{"compound": "normal Zn-O bond near the interface of a-SiO2 on a-InGaZnO4", "system": "0.6 Å into the amorphous SiO2 from interface 1, total charge 0, reaction: Zn-O + H2O → Zn-OH + H-O", "method": "HISS", "remark": "one path at one site in one model; the bonds that change differ from those named; not checked against measurements", "activation energy of the forward reaction [eV]": 2.08, "reverse energy barrier [eV]": 0.32, "energy change of the reaction (products minus reactants) [eV]": 1.76}
{"compound": "Si dangling bond (three O back bonds) near the interface of SiO2 with the polar faces of 4H-SiC", "system": "4.6 Å into the amorphous SiO2 from interface 1, the Si face, (0001), of 4H-SiC against SiO2, total charge +1, reaction: Si-H + H on an anion → bare Si + H2", "method": "HSE06", "remark": "one path at one site in one model; the bonds that change differ from those named; this method missed its lab check", "activation energy of the forward reaction [eV]": 1.21, "reverse energy barrier [eV]": 0.74, "energy change of the reaction (products minus reactants) [eV]": 0.46}
{"compound": "regular Al-O bond near the interface of amorphous Al2O3 on β-Ga2O3(-201)", "system": "1.7 Å into the amorphous Al2O3 from interface 1, total charge 0, reaction: among the atoms of Al-O + H2, a step that breaks Al-O and forms Al-H", "method": "HISS", "remark": "one path at one site in one model; a more direct path may be much lower; an end point may not be fully relaxed; the path dips below its start; not checked against measurements", "activation energy of the forward reaction [eV]": 0.22}
{"compound": "C dangling bond (backed by three C) near the interface of SiO2 on diamond(111)", "system": "0.8 Å into the diamond from interface 2, total charge 0, reaction: C• + H2 → C-H + H", "method": "RPBE", "remark": "one path at one site in one model; not checked against measurements", "activation energy of the forward reaction [eV]": 0.01, "reverse energy barrier [eV]": 0.17, "energy change of the reaction (products minus reactants) [eV]": -0.16}
{"compound": "a regular O atom near the interface of amorphous Al2O3 on amorphous InGa3Zn2O8", "system": "6.5 Å into the amorphous InGa3Zn2O8 from interface 2, total charge +1, reaction: O-H → H on another O, sought towards the channel's middle", "method": "r²SCAN", "remark": "one path at one site in one model; the reactants have a lower arrangement; not checked against measurements", "activation energy of the forward reaction [eV]": 0.19, "energy change of the reaction (products minus reactants) [eV]": -0.24}
{"compound": "oxygen vacancy (V_O) close to the interface between amorphous Al2O3 and amorphous InGaZn4O7", "system": "2.6 Å into the amorphous InGaZn4O7 from interface 2, total charge +2, reaction: H in the O vacancy + H on a nearby anion → the vacancy + H2", "method": "HISS", "remark": "one path at one site in one model; the reactants have a lower arrangement; not checked against measurements", "activation energy of the forward reaction [eV]": 0.47, "energy change of the reaction (products minus reactants) [eV]": -0.01}
{"compound": "SiO2 layer on Si(001) (model no. 3)", "system": "Si dangling bond (backed by three Si, a model of the Pb1 centre) near the interface, 1.0 Å into the Si from interface 1, total charge 0, reaction: Si-H → bare Si + H in a nearby bond", "method": "HISS", "remark": "one path at one site in one model; the same calculation in HSE06 missed its lab check", "activation energy of the forward reaction [eV]": 2.87, "reverse energy barrier [eV]": 0.66, "energy change of the reaction (products minus reactants) [eV]": 2.21}
{"compound": "oxygen vacancy (V_O) close to the interface between amorphous HfO2 and amorphous In3GaZn2O8", "system": "6.4 Å into the amorphous In3GaZn2O8 from interface 1, total charge +2, reaction: H in the O vacancy + H on a nearby anion → the vacancy + H2", "method": "r²SCAN", "remark": "one path at one site in one model; an end point may not be fully relaxed; the reactants have a lower arrangement; not checked against measurements", "activation energy of the forward reaction [eV]": 1.33, "energy change of the reaction (products minus reactants) [eV]": 0.59}
{"compound": "normal Hf-O bond near the interface of a-HfO2 on a-SiO2", "system": "2.1 Å into the amorphous HfO2 from interface 1, total charge 0, reaction: Hf-O + HF → Hf-F + H-O", "method": "r²SCAN", "remark": "one path at one site in one model; not checked against measurements", "activation energy of the forward reaction [eV]": 1.13, "reverse energy barrier [eV]": 0.04, "energy change of the reaction (products minus reactants) [eV]": 1.08}
{"compound": "Ga dangling bond backed by two As atoms and one O atom near the Al2O3 interface with the cation-terminated (001) face of In0.5Ga0.5As", "system": "0.5 Å into the In0.5Ga0.5As from interface 2, the lower cation-terminated (001) face of In0.5Ga0.5As against Al2O3, total charge 0, reaction: Ga-H → bare Ga + H in a nearby bond", "method": "RPBE", "remark": "one path at one site in one model; the bonds that change differ from those named; not checked against measurements", "activation energy of the forward reaction [eV]": 0.95}
{"compound": "O vacancy in the interfacial region between an amorphous Al2O3 film and the ZnO(11-20) substrate", "system": "5.5 Å into the ZnO from interface 1, total charge +1, reaction: H in the O vacancy → the vacancy + H on a nearby anion", "method": "HISS", "remark": "one path at one site in one model; not checked against measurements", "activation energy of the forward reaction [eV]": 2.28}
{"compound": "an O vacancy near the interface of monoclinic ZrO2(001) on amorphous SiO2", "system": "0.7 Å into the monoclinic ZrO2 from interface 1, total charge +1, reaction: H in the O vacancy → the vacancy + H on a nearby anion", "method": "HSE06", "remark": "one path at one site in one model; not checked against measurements", "activation energy of the forward reaction [eV]": 2.65, "reverse energy barrier [eV]": 0.04, "energy change of the reaction (products minus reactants) [eV]": 2.61}
{"compound": "trivalent silicon defect (neighbors: 2 Ge + 1 O) near the interface of Si-lattice-matched strained Si0.75Ge0.25(001) with a HfO2-on-SiO2 dielectric", "system": "0.4 Å into the Si0.75Ge0.25 from interface 4, the lower (001) face of Si0.75Ge0.25 against SiO2, total charge 0, reaction: Si• + H2O → Si-OH + H", "method": "r²SCAN", "remark": "one path at one site in one model; the released atom ends up bonded, not free; not checked against measurements", "activation energy of the forward reaction [eV]": 1.77}
{"compound": "Si dangling bond back-bonded to two Si and one O near the interface of the HfO2/SiO2/Si(001) stack", "system": "0.6 Å into the Si from interface 1, the upper (001) face of Si against SiO2, total charge 0, reaction: Si• + HCl → Si-Cl + H", "method": "HISS", "remark": "one path at one site in one model; the released atom ends up bonded, not free; not checked against measurements", "activation energy of the forward reaction [eV]": 0.61}
{"compound": "SiO2/Si0.75Ge0.25(110) strained to Si", "system": "Si dangling bond (backed by three Si, a centre of the Pb family) near the interface, 0.9 Å into the Si0.75Ge0.25 from interface 1, total charge +1, reaction: Si-H + H on an anion → bare Si + H2", "method": "r²SCAN", "remark": "one path at one site in one model; the same calculation in HSE06 missed its lab check", "activation energy of the forward reaction [eV]": 0.65, "reverse energy barrier [eV]": 0.41, "energy change of the reaction (products minus reactants) [eV]": 0.25}
{"compound": "oxygen vacancy (V_O) close to the interface between amorphous HfO2 and amorphous InGa3Zn2O8", "system": "1.0 Å into the amorphous HfO2 from interface 1, total charge +2, reaction: H in the O vacancy + H on a nearby anion → the vacancy + H2", "method": "HISS", "remark": "one path at one site in one model; the H2 is bound to the site; the reactants have a lower arrangement; not checked against measurements", "activation energy of the forward reaction [eV]": 0.74}
{"compound": "O3≡Ge• dangling bond near the GeO2/Ge(001) interface", "system": "3.7 Å into the amorphous GeO2 from interface 2, total charge 0, reaction: Ge-H + H2O → Ge-OH + H2", "method": "r²SCAN+rVV10", "remark": "one path at one site in one model; not checked against measurements", "activation energy of the forward reaction [eV]": 2.17}
{"compound": "oxygen atom at a regular site near the amorphous Al2O3/amorphous In3GaZn2O8 interface", "system": "3.9 Å into the amorphous In3GaZn2O8 from interface 1, total charge +1, reaction: O-H → H on another O, sought towards the channel's middle", "method": "r²SCAN", "remark": "one path at one site in one model; may include a change elsewhere in the stack; not checked against measurements", "activation energy of the forward reaction [eV]": 0.92}
{"compound": "N(Si)2 dangling-bond defect near the Si(001)/Si3N4 interface", "system": "1.6 Å into the amorphous Si3N4 from interface 2, total charge 0, reaction: N• + H2 → N-H + H", "method": "r²SCAN", "remark": "one path at one site in one model; the bonds that change differ from those named; the released atom ends up bonded, not free; a carrier stays in the bands, so the reacting atoms have another charge; not checked against measurements", "activation energy of the forward reaction [eV]": 0.20, "reverse energy barrier [eV]": 0.57, "energy change of the reaction (products minus reactants) [eV]": -0.37}
{"compound": "dangling bond of N3≡Ga• type near the SiO2 interface with both polar faces of GaN", "system": "0.7 Å into the GaN from interface 1, the Ga face, (0001), of GaN against SiO2, total charge 0, reaction: Ga• + H2O → Ga-OH + H", "method": "HISS", "remark": "one path at one site in one model; the released atom ends up bonded, not free; an end point may not be fully relaxed; may include a change elsewhere in the stack; not checked against measurements", "activation energy of the forward reaction [eV]": 1.87}
{"compound": "normal Al-O bond near the interface of a-Al2O3 on a-SiO2", "system": "0.6 Å into the amorphous Al2O3 from interface 1, total charge 0, reaction: Al-O + H2 → Al-H + H-O", "method": "HISS", "remark": "one path at one site in one model; not checked against measurements", "activation energy of the forward reaction [eV]": 1.99, "reverse energy barrier [eV]": 0.76, "energy change of the reaction (products minus reactants) [eV]": 1.23}
{"compound": "an O vacancy near the interface of amorphous HfO2 on amorphous InGaZn4O7", "system": "0.6 Å into the amorphous InGaZn4O7 from interface 1, total charge +1, reaction: H in the O vacancy → the vacancy + H on a nearby anion", "method": "HSE06", "remark": "one path at one site in one model; not checked against measurements", "activation energy of the forward reaction [eV]": 0.96, "reverse energy barrier [eV]": 0.13, "energy change of the reaction (products minus reactants) [eV]": 0.83}
{"compound": "Ge dangling bond, two Ge and one Si backbonds, near the SiO2/Si0.25Ge0.75(001) interface with relaxed Si0.25Ge0.75", "system": "0.5 Å into the Si0.25Ge0.75 from interface 2, total charge 0, reaction: Ge-H → bare Ge + H in a nearby bond", "method": "r²SCAN", "remark": "one path at one site in one model; the same calculation in HSE06 missed its lab check", "activation energy of the forward reaction [eV]": 2.34}
{"compound": "near-interface Si dangling bond (back bonds: 2 N, 1 O) in Si2N2O on Si(001)", "system": "3.5 Å into the amorphous Si2N2O from interface 1, total charge 0, reaction: Si• + HCl → Si-Cl + H", "method": "HISS", "remark": "one path at one site in one model; an end point may not be fully relaxed; more than one step, with one saddle converged; the path dips below its start; not checked against measurements", "activation energy of the forward reaction [eV]": 0.27}
{"compound": "threefold-coordinated O with a dangling bond (bonded to three Hf) near the a-HfO2/monolayer-WS2 interface", "system": "1.4 Å into the amorphous HfO2 from interface 2, total charge 0, reaction: O-H + H′2 → O-H′ + HH′", "method": "r²SCAN+rVV10", "remark": "one path at one site in one model; more than one step, with one saddle converged; not checked against measurements", "activation energy of the forward reaction [eV]": 1.00, "reverse energy barrier [eV]": 1.00}
{"compound": "normal Zn-O bond near the interface of a-HfO2 on a-InGaZnO4", "system": "0.4 Å into the amorphous HfO2 from interface 1, total charge 0, reaction: among the atoms of Zn-O + HF, a step that breaks Ga-O, Ga-O, Zn-O, Zn-O, O-H, Hf-O and Hf-O and forms Zn-O, O-H and Hf-O", "method": "r²SCAN+rVV10", "remark": "one path at one site in one model; a more direct path may be much lower; more than one step, with one saddle converged; not checked against measurements", "activation energy of the forward reaction [eV]": 1.87, "reverse energy barrier [eV]": 2.02}
{"compound": "trivalent Si center back-bonded to two Si atoms and one O atom near the Si(001)/HfO2 interface", "system": "0.4 Å into the Si from interface 1, the upper (001) face of Si against HfO2, total charge 0, reaction: Si• + H2 → Si-H + H", "method": "r²SCAN+rVV10", "remark": "one path at one site in one model; the released atom ends up bonded, not free; the same calculation in HSE06 missed its lab check", "activation energy of the forward reaction [eV]": 0.70}
{"compound": "near-interface N dangling bond back-bonded to three Ga atoms in Al2SiO5/GaN(0001)", "system": "1.1 Å into the GaN from interface 2, the N face, (000-1), of GaN against Al2SiO5, total charge 0, reaction: N• + H2 → N-H + H", "method": "HSE06", "remark": "one path at one site in one model; the start was held apart, and is no minimum; the released atom ends up bonded, not free; a doubtful saddle; no saddle lies above both ends; not checked against measurements", "activation energy of the forward reaction [eV]": 0.00}
{"compound": "a regular O atom near the interface of amorphous Al2O3 on amorphous InGaZnO4", "system": "2.0 Å into the amorphous Al2O3 from interface 2, total charge +1, reaction: O-H → H on another O, sought towards the channel's middle", "method": "r²SCAN", "remark": "one path at one site in one model; not checked against measurements", "activation energy of the forward reaction [eV]": 0.36, "reverse energy barrier [eV]": 0.18, "energy change of the reaction (products minus reactants) [eV]": 0.18}
{"compound": "a Si dangling bond (backed by two Si and one O) near the interface of Al2O3 on Si(001)", "system": "0.6 Å into the Si from interface 2, the lower (001) face of Si against Al2O3, total charge 0, reaction: Si-H → bare Si + H in a nearby bond", "method": "RPBE", "remark": "one path at one site in one model; the same calculation in HSE06 missed its lab check", "activation energy of the forward reaction [eV]": 2.51, "reverse energy barrier [eV]": 0.52, "energy change of the reaction (products minus reactants) [eV]": 1.99}